Computed values

Compound & Space group & Theory & Remark & Result \\
\hline
rhombohedral Cs$_2$LiCr$_3$F$_{12}$ (cesium lithium chromium fluoride) & R$\bar{3}$m, #166 & r2SCAN+U & - & cell volume per atom 15.0 Å^3/atom \\
monoclinic Mo$_2$LaSbO$_9$ & C2/c, #15 & r2SCAN & - & elastic constant C$_{46}$ 0.8 GPa \\
monoclinic InPuBr$_4$ (indium plutonium bromide) & C2/c, #15 & r2SCAN+rVV10 & - & energy separation to the next valence band of the same spin 0.00 eV; absolute energy difference between the majority- and minority-spin VBMs 0.39 eV \\
orthorhombic intermetallic CaZn$_5$ & Pnma, #62 & r2SCAN & - & mean atoms-in-molecules (AIM) basin volume for Ca 15.3 Å3; mean atoms-in-molecules (AIM) basin volume for Zn 18.2 Å3 \\
monoclinic ScLi$_2$SbSe$_4$ & P2/m, #10 & r2SCAN & - & cell volume per atom 22.0 Å^3/atom \\
triclinic C$_4$H$_{11}$AuBIN$_2$ & P$\bar{1}$, #2 & r2SCAN+rVV10 & - & hole effective mass along a 0.19 m₀; m$_h$* (∥ c) 2.1 m₀ \\
Hf3Ru4Al & Pmmm & r2SCAN & - & elastic constant C$_{11}$ 392 GPa; elastic constant C$_{12}$ 126 GPa; elastic constant C$_{13}$ 123 GPa; elastic constant C$_{22}$ 338 GPa; elastic constant C$_{23}$ 172 GPa; elastic constant C$_{33}$ 338 GPa \\
Nb5Mo & Cmmm & r2SCAN & - & occupation n_4d per Nb atom 4.2; occupied Nb 4d band center relative to the Fermi level -1.74 eV; occupation n_4d per Mo atom 5.3; occupied Mo 4d band center relative to the Fermi level -1.88 eV \\
ScVRu & Cmcm & r2SCAN & - & V$_{zz}$(Sc) -1.59 ×10²¹ V/m²; η$_Q$(Sc) 0.41; Sc quadrupolar coupling magnitude 8.44 MHz; position of the highest-frequency peak in the scandium NQR spectrum 1.78 MHz; V$_{zz}$(V) -1.23 ×10²¹ V/m²; η$_Q$(V) 0.18 \\
monoclinic Ni$_4$TiZrHfAs$_4$ & Pm, #6 & r2SCAN & metallic, and in good metals electrons carry most of the heat & bulk-to-shear modulus ratio 2.00; longitudinal acoustic velocity 5.43 km/s; shear wave velocity 2.97 km/s; average sound velocity 3.31 km/s; Θ$_D$ 396 K; amorphous limit of the lattice thermal conductivity 1.0 W/m·K \\
monoclinic TlKSiSeS$_2$ & C2/m, #12 & r2SCAN + spin-orbit coupling & - & spin splitting ΔE$_{VB}$ 0.00 meV; VB spin-splitting coefficient α 0.00 eV Å; spin splitting of the conduction band 0.00 meV; conduction-band spin-splitting coefficient α 0.00 eV Å \\
Ir₆TaSc & P4/mmm, #123 & r2SCAN & - & density of states at the Fermi energy including spin-orbit interaction 0.73 per eV per atom; cohesive energy including spin-orbit coupling 6.95 eV atom⁻¹ \\
tetragonal La$_5$SiTe$_4$ & I4/m, #87 & r2SCAN+rVV10 & metallic, and in good metals electrons carry most of the heat & bulk-to-shear modulus ratio 1.92; longitudinal acoustic velocity 4.03 km/s; shear wave velocity 2.23 km/s; average sound velocity 2.49 km/s; Θ$_D$ 231 K; amorphous limit of the lattice thermal conductivity 0.46 W/m·K \\
trigonal MgGeSe$_2$ & P$\bar{3}$m1, #164 & r2SCAN & - & electron effective mass in the ab plane 0.15 m₀; conduction-band effective mass along c 0.45 m₀ \\
monoclinic KH$_2$F$_8$As & C2/m, #12 & r2SCAN & - & mean atoms-in-molecules (AIM) basin volume for K 20.6 Å3; mean atoms-in-molecules (AIM) basin volume for As 5.0 Å3; mean atoms-in-molecules (AIM) basin volume for H 1.1 Å3; mean atoms-in-molecules (AIM) basin volume for F 15.8 Å3 \\
tetragonal intermetallic Y$_2$Zn$_7$Ga & P$\bar{4}$m2, #115 & r2SCAN & - & lightness in the CIE L*a*b* color space 75; CIE 1976 a* coordinate -1; yellowness (b*) 1; C* (CIELAB color) 1 \\
monoclinic PbMgI$_4$ (lead magnesium iodide) & C2/m, #12 & r2SCAN+rVV10 & - & formation enthalpy -0.96 eV atom⁻¹ \\
AgCa₂SrN & P4/mmm, #123 & r2SCAN+rVV10 & - & formation enthalpy -0.57 eV atom⁻¹ \\
tetragonal W$_2$SrSi$_2$C & P4/mmm, #123 & r2SCAN & - & ρλ figure of merit along the worst transport axis 38.3 ×10⁻¹⁶ Ω m² \\
Hf2MnFeIr2Al2 & P-4m2 & r2SCAN & - & magnetic moment on the hafnium atom 0.05 μ_B; magnetic moment on the manganese atom 3.70 μ_B; magnetic moment on the iron atom -1.96 μ_B \\
triclinic C$_{15}$H$_{12}$O$_7$ & P$\bar{1}$, #2 & HSE06 & - & computed E$_g$ (direct) 3.53 eV; computed E$_g$^SOC 3.52 eV \\
hexagonal Eu$_2$PdSi$_3$ (europium palladium silicide) & P6/mmm, #191 & r2SCAN & - & plasma energy ħω_p 2.30 eV; rms electron group velocity at E$_F$ 2.51 ×10⁵ m/s; λ × ρ$_0$ 27.4 ×10⁻¹⁶ Ω m²; minimum plasma frequency 2.15 eV; plasma frequency along the direction where it is highest 2.58 eV; figure of merit ρλ along the optimal transport axis 19.5 ×10⁻¹⁶ Ω m² \\
CsBiVI6 & P312 & r2SCAN+U+rVV10 & - & V$_{zz}$(I) -30.5 ×10²¹ V/m²; η$_Q$(I) 0.86; I quadrupolar coupling magnitude 507 MHz; position of the highest-frequency peak in the iodine NQR spectrum 137 MHz \\
Hf3Ir2Au3 & P-62m & r2SCAN & - & rigidity modulus 70.8 GPa; Young's modulus of elasticity 187 GPa; lateral contraction ratio ν 0.32; ρ$_{calc}$ 17.2 g/cc; bulk modulus (K) 176 GPa; elastic anisotropy index Aᵁ 0.03 \\